Simulation summary

r²SCAN predicts that Y₂CoAgC (P4/mmm) has a real permittivity ε′ at 633 nm of 3.1 and an ε″(633 nm) of 13.
r²SCAN predicts that BaPtGaAl₂ (I4mm) has a real permittivity ε′ at 633 nm of -7.7 and an ε″(633 nm) of 19.
r²SCAN predicts that Sc₅RuZn₄ (P4/mmm) has a real permittivity ε′ at 633 nm of 1.1 and an ε″(633 nm) of 16.
r²SCAN gives Mn₂NiIr (I4̄m2) a real permittivity ε′ at 633 nm of -3.6 and an ε″(633 nm) of 36.
r²SCAN gives EuAg5 (P6/mmm) a real permittivity ε′ at 633 nm of -14 and an ε″(633 nm) of 7.8.
r²SCAN predicts that Na2In3Ge (Cm) has a real permittivity ε′ at 633 nm of 10 and an ε″(633 nm) of 23.
r²SCAN gives Y₈C₃OSe₄ (R3̄m) a real permittivity ε′ at 633 nm of 8.8 and an ε″(633 nm) of 5.0.
r²SCAN gives SrZnSbH (P4/nmm) a real permittivity ε′ at 633 nm of 15 and an ε″(633 nm) of 0.18.
r²SCAN gives La₂NiIr₂ (Immm) a real permittivity ε′ at 633 nm of 0.55 and an ε″(633 nm) of 27.
r²SCAN predicts that V₄RuIr₅ (P4/mmm) has a real permittivity ε′ at 633 nm of 0.55 and an ε″(633 nm) of 33.
r²SCAN gives SrMgAu₂Zn (I4̄m2) a real permittivity ε′ at 633 nm of -13 and an ε″(633 nm) of 8.7.
r²SCAN predicts that YAuZn (P6̄2m) has a real permittivity ε′ at 633 nm of 1.6 and an ε″(633 nm) of 18.
r²SCAN gives Hf3C2 (Fddd) a real permittivity ε′ at 633 nm of 2.9 and an ε″(633 nm) of 16.
r²SCAN predicts that CaRuIrAs₂ (I4̄m2) has a real permittivity ε′ at 633 nm of 3.8 and an ε″(633 nm) of 16.
r²SCAN gives Ca₄Ag₂O (I4/mmm) a real permittivity ε′ at 633 nm of -7.2 and an ε″(633 nm) of 7.2.
r²SCAN gives Ba₂Mg₄ZnGa₃ (P4̄m2) a real permittivity ε′ at 633 nm of -2.5 and an ε″(633 nm) of 10.
r²SCAN predicts that Zn₃Ga₄Al (R3̄m) has a real permittivity ε′ at 633 nm of -43 and an ε″(633 nm) of 26.
r²SCAN gives BaAlSn₂ (Cmcm) a real permittivity ε′ at 633 nm of 5.4 and an ε″(633 nm) of 18.
r²SCAN predicts that Zr₂RhGe₂ (P4/mbm) has a real permittivity ε′ at 633 nm of 11 and an ε″(633 nm) of 19.
r²SCAN predicts that Zr₂TiAgN (P4/mmm) has a real permittivity ε′ at 633 nm of 2.8 and an ε″(633 nm) of 20.
r²SCAN gives Mg₆In₁₂Sn (R3̄m) a real permittivity ε′ at 633 nm of -33 and an ε″(633 nm) of 23.
r²SCAN predicts that Ta₂Ni₉Al (P4/mmm) has a real permittivity ε′ at 633 nm of 6.4 and an ε″(633 nm) of 31.
r²SCAN gives LaNi₂P₂ (I4/mmm) a real permittivity ε′ at 633 nm of 0.34 and an ε″(633 nm) of 9.0.
r²SCAN predicts that Cu₂RuGa (P4/mmm) has a real permittivity ε′ at 633 nm of -0.35 and an ε″(633 nm) of 24.